Calculated properties

Task: estimate the GW (G₀W₀@PBE) result for B3 BeTe (under 0.5 GPa pressure).
Answer: calculated smallest direct gap 4.709 eV
Experimentally, BeTe (F-43m) at ambient pressure has a smallest direct gap of 4.2 eV.

Q: What does PBE+SOC give for hexagonal PdTe?
A: The density of states within about 0.2 eV of the Fermi level is 0.502 states/eV per atom and the mean Fermi velocity is 5.556 10⁵ m/s.

Task: estimate the PBEsol result for LiInO2 (I41/amd) (+2% biaxial strain in the (001) plane).
Answer: volume 11 Å³ per atom

Task: estimate the PBEsol result for W$_2$RuCu (I4/mmm).
Answer: density of states within about 0.2 eV of the Fermi level 0.816 states/eV per atom, mean Fermi velocity 3.406 10⁵ m/s, shear modulus (Hill average) 99.56 GPa, Young's modulus (Hill average) 268.0 GPa, elastic constant C11 349.6 GPa and elastic constant C12 299.3 GPa